First-principles data

r²SCAN run on rhombohedral Na5Pd2Tl5 in R-3m, (11-20) face finished: surface energy per unit area = 0.43 J/m^2
r²SCAN run on monoclinic MgGaF5 in C2/c, (001) face finished: surface energy per unit area = 0.41 J/m^2
r²SCAN run on skutterudite LaFe4As12, (310) face finished: surface energy per unit area = 1.15 J/m^2
r²SCAN run on Sc2AlB6 in Pbam, (111) surface finished: surface energy per unit area = 2.58 J/m^2
r2SCAN+rVV10 run on Na3Ag4Sb4 in Immm, (110) surface finished: surface energy per unit area = 0.58 J/m^2
r²SCAN run on monoclinic SnW2O8 in P2/c, (100) face finished: surface energy per unit area = 0.45 J/m^2
r²SCAN run on orthorhombic gadolinium aluminate, (001) face finished: surface energy per unit area = 1.75 J/m^2
r2SCAN+rVV10 run on Pd3Ge2 in Cmcm, (111) surface finished: surface energy per unit area = 1.47 J/m^2
r²SCAN run on MgHf2N3 in Immm, (150) surface finished: surface energy per unit area = 1.86 J/m^2
r2SCAN+rVV10 run on AgCuHgGeTe4 in I-4, (110) surface finished: surface energy per unit area = 0.48 J/m^2
r²SCAN run on monoclinic ScNb3O9 in P21/m, (11-1) face finished: surface energy per unit area = 0.93 J/m^2
r²SCAN run on rhombohedral Tm3CrO6 in R-3, (21-31) face finished: surface energy per unit area = 1.52 J/m^2
r2SCAN+rVV10 run on Rb2S2 in P-62m, (10-12) surface finished: surface energy per unit area = 0.35 J/m^2
r²SCAN run on orthorhombic MgB4 (magnesium tetraboride) in Pnma, (101) face finished: surface energy per unit area = 2.10 J/m^2
r²SCAN run on GePo2O6 in P21/c, (10-2) surface finished: surface energy per unit area = 0.69 J/m^2
r2SCAN+rVV10 run on tetragonal Ho2Mg in I4/mmm, (101) face finished: surface energy per unit area = 1.20 J/m^2
r²SCAN run on Ca3GeN3 in R-3, (01-12) surface finished: surface energy per unit area = 1.02 J/m^2
r²SCAN run on monoclinic BiIrO4 in C2/c, (111) face finished: surface energy per unit area = 0.94 J/m^2
r2SCAN+rVV10 run on orthorhombic NaTl (sodium thallide) in Cmcm, (311) face finished: surface energy per unit area = 0.42 J/m^2
r²SCAN run on SrLa2Ga6 in P6/mmm, (10-11) surface finished: surface energy per unit area = 1.14 J/m^2
r²SCAN run on brownmillerite Sr2MnGaO5, (101) face (remark: may be polar) finished: surface energy per unit area = 1.33 J/m^2
r²SCAN run on trigonal InV2Cl6 in P-31m, (10-13) face finished: surface energy per unit area = 0.17 J/m^2
r²SCAN run on Y2HgO4 in Fd-3m, (100) surface (remark: may be polar) finished: surface energy per unit area = 1.07 J/m^2
r²SCAN run on tetragonal Cd3BeTe4 in I-42m, (103) face finished: surface energy per unit area = 0.43 J/m^2
r2SCAN+rVV10 run on monoclinic digallium triselenide, (010) face finished: surface energy per unit area = 0.51 J/m^2
r²SCAN run on PrCr2Si2C in P4/mmm, (001) surface finished: surface energy per unit area = 1.56 J/m^2
GGA-PBEsol run on orthorhombic tungsten phosphide, (210) face finished: surface energy per unit area = 2.06 J/m^2
r²SCAN run on tetragonal Cu8Ga in I4/mmm, (110) face finished: surface energy per unit area = 1.58 J/m^2
r²SCAN run on sigma-phase Ta2Al, (301) face finished: surface energy per unit area = 2.74 J/m^2
r²SCAN run on tetragonal BaCu2Sb2 in P4/nmm, (100) face finished: surface energy per unit area = 0.63 J/m^2
r2SCAN+rVV10 run on monoclinic ZnTiNb2O8 in C2/c, (110) face finished: surface energy per unit area = 1.22 J/m^2
r²SCAN run on Heusler ScNi2In, (110) face, no spin finished: surface energy per unit area = 1.44 J/m^2